rMS-RPBEl gives pyrite-type MgTe2 a computed band gap of 1.42 eV.